| Compound | Space group | Case | Method | Remark | Substitution energy [eV] |
|---|---|---|---|---|---|
| rhombohedral PtCoO2 | No. 166 | Co-site Bi, 1 in 7 | DFT-r2SCAN | doubtful: it includes the strain energy of another functional's geometry | 4.4 |
| tetragonal CsRbCl2 | No. 123 | Rb-site Ba, under +2% of biaxial strain in the (001) plane, 1 in 8 | SevenNet-l3i5 (machine-learned potential) | - | -2.0 |
| Sc2Ge2Te5 | P-3m1 | Al substituting for Ge, 1 in 8 | PET-OMat-S (machine-learned potential) | doubtful: it includes the strain energy of another functional's geometry | -0.5 |
| fcc Ag | - | Mn on a lattice site, 1 in 27 | SevenNet-0 (machine-learned potential) | - | 0.5 |
| cubic Laves phase SrPt2 | - | Sr-site Zr, 1 in 8 | DFT-PBE | - | 0.9 |
| rhombohedral HfZrC2 | No. 166 | C-site F, 1 in 14 | DFT-r2SCAN | - | -3.2 |
| tetragonal SnSi5 | No. 119 | Sn-site In, 1 in 5 | DFT-r2SCAN | doubtful: it includes the strain energy of another functional's geometry | 0.6 |
| cubic Pt3Cd | No. 221 | Cd-site As, 1 in 8 | PET-OMat-S (machine-learned potential) | - | 0.4 |
| trigonal MgBeZn4Se6 | No. 156 | Zn-site Sb (site 1 of 4), 1 in 12 | DFT-PBEsol | - | 3.1 |
| monoclinic YScSi2O7 | No. 5 | Si-site Bi, 1 in 6 | DFT-PBEsol | - | 7.9 |
| SbNbS4 | P3m1 | Ti substituting for Nb, 1 in 4 | SevenNet-l3i5 (machine-learned potential) | doubtful: it includes the strain energy of another functional's geometry | -1.0 |
| ZrSiC2 | P3m1 | Hf substituting for Zr (site 1 of 2), 1 in 8 | DFT-PBEsol | - | -0.2 |
| trigonal WN | No. 156 | N-site O, under +1.2% of biaxial strain in the (0001) plane, 1 in 18 | AM05 | doubtful: it includes the strain energy of another functional's geometry | 0.1 |
| orthorhombic HfTiN | No. 65 | Hf-site Na, 1 in 8 | WC | doubtful: it includes the strain energy of another functional's geometry | 3.3 |
| Hg2STe | R3m | Bi substituting for Te, 1 in 7 | DFT-PBEsol | - | 1.1 |
| D019 YAl3 | P63/mmc | Sn substituting for Al, 1 in 18 | DFT-r2SCAN | doubtful: it includes the strain energy of another functional's geometry | 0.2 |
| trigonal Ga2SeS | No. 156 | Se-site As (site 2 of 2), 1 in 8 | PBE+D3(BJ) | - | 1.6 |
| rock-salt ZrN | - | N-site P, 1 in 16 | DFT-PBEsol | doubtful | 3.3 |
| trigonal Mg2HgS2Se | No. 156 | Se-site Sb, 1 in 4 | DFT-PBEsol | - | 1.6 |
| monoclinic Ba3TaTi2O9 | No. 10 | Ti-site Bi, 1 in 4 | DFT-PBEsol | doubtful | 6.4 |
| willemite-II Si3N4 | - | Si-site In, 1 in 12 | SevenNet-0 (machine-learned potential) | - | 4.4 |
| A15 Mo3Al | - | Al-site Ag, 1 in 8 | DFT-PBE | - | 2.5 |
| monoclinic MgCd4ZnTe6 | No. 8 | Cd-site Al (site 4 of 4), 1 in 12 | MACE-MPA-0 (machine-learned potential) | - | 0.5 |
| AgCuAs2Te2 | Pmn21 | Se substituting for Te (next to 3 Ag and 1 As), 1 in 8 | DFT-PBE | - | -0.2 |
| orthorhombic Al3PAs2 | No. 44 | P-site Te, 1 in 5 | RPBE+D3 | doubtful: it includes the strain energy of another functional's geometry | 1.4 |
| monoclinic Ga5AlPAs5 | No. 6 | Ga-site Fe (site 1 of 5), 1 in 10 | DFT-PBE | doubtful | 1.7 |
| CuAl2O2S2 | Imma | As substituting for S, 1 in 8 | PET-OMat-S (machine-learned potential) | - | 1.8 |
| YSc2InN4 | I-4m2 | Zn substituting for In, under -0.75% of biaxial strain in the (001) plane, 1 in 5 | SevenNet-0 (machine-learned potential) | - | -0.2 |
| orthorhombic TaVO5 | No. 62 | vanadium-site W, 1 in 4 | WC | doubtful: it includes the strain energy of another functional's geometry | 1.6 |
| orthorhombic Ag2S | No. 63 | S-site N, 1 in 8 | SCAN | doubtful: it includes the strain energy of another functional's geometry | 3.2 |
| S | P3121 | Sb substituting for S, 1 in 27 | DFT-PBE | - | 0.5 |
| trigonal YInAlN3 | No. 156 | Al-site Zn, 1 in 9 | DFT-r2SCAN | - | 3.4 |